Task: estimate the DFT-r2SCAN result for Zr₅SiBi₃ (space group P6₃/mcm).
Answer: DOS at the Fermi level 0.46 per eV per atom